{"formula": "Ba(110) on KBr(110) (rock salt structure)", "xc": "r2SCAN+rVV10", "remark": "this method failed a lab check: a work of adhesion's change between two substrates", "work of separation [J/m²]": 0.36, "work of adhesion (at most twice the metal's surface energy) [J/m²]": 0.36, "contact angle [degrees]": 96}
{"formula": "HfRh on GaAs(001)", "xc": "r2SCAN", "interface energy [J/m²]": 0.59}
{"formula": "orthorhombic IrSi(010)/tetragonal ZnSiAs2(101) interface", "xc": "r2SCAN+rVV10", "shortest distance across [Å]": 2.40, "interface dipole [eV]": 0.34}
{"formula": "tetragonal MnO2(101)/hexagonal BN(0001) interface", "xc": "r2SCAN+rVV10", "work of separation [J/m²]": 0.38, "shortest distance across [Å]": 2.88, "interface dipole [eV]": 0.44}
{"formula": "trigonal La2O2S(01-11)/tetragonal Nd2O2Te(102) interface", "xc": "r2SCAN+rVV10", "work of separation [J/m²]": 0.81, "shortest distance across [Å]": 2.41, "interface dipole [eV]": -0.31}
{"formula": "orthorhombic RuSb2(110)/cubic GaP(110) junction", "xc": "r2SCAN+rVV10 with HSE06 band edges", "valence offset (film less substrate) [eV]": 0.30, "conduction offset (film less substrate) [eV]": -1.39}
{"formula": "monoclinic NbAs2(20-1)/tetragonal CuAlSe2(101) interface", "xc": "r2SCAN+rVV10", "shortest distance across [Å]": 2.36, "interface dipole [eV]": 0.38}
{"formula": "cubic VN(100)/hexagonal CuScO2(10-10) interface", "xc": "r2SCAN+rVV10", "remark": "this method failed a lab check: work of separation", "work of separation [J/m²]": 0.91}
{"formula": "SnO2(110) covered by Al3Sc(111)", "xc": "r2SCAN+rVV10", "remark": "this method failed its lab check", "work of separation [J/m²]": 1.96, "work of adhesion (at most twice the metal's surface energy) [J/m²]": 1.96, "contact angle [degrees]": 72}
{"formula": "cubic CaF2(110)/trigonal SrSb2O6(11-20) junction", "xc": "r2SCAN+rVV10 with HSE06 band edges", "valence offset (film less substrate) [eV]": -1.89, "conduction offset (film less substrate) [eV]": 2.74}
{"formula": "C2/m ZnV2O6(10-1) on I4/mcm TlInTe2(100)", "xc": "r2SCAN+rVV10", "work of separation [J/m²]": 0.35, "shortest distance across [Å]": 2.63, "interface dipole [eV]": 0.21}
{"formula": "hexagonal Ti(0001)/cubic MgIn2S4(100) interface", "xc": "r2SCAN+rVV10", "shortest distance across [Å]": 2.32}